DFT results

NdOs2B2 in Fddd by r2SCAN meta-GGA -> electric field gradient Vzz at Os 34.1 ×10²¹ V/m², EFG asymmetry parameter η at the Os site 0.53, abs(CQ) for Os 708 MHz, highest-frequency Os NQR line 370 MHz
P-62m CaAgAs(10-10) on P63mc CdS(0001)A by r2SCAN+rVV10 with HSE06 band edges -> hole barrier from the film into the substrate 2.14 eV, electron barrier from the substrate into the film 0.01 eV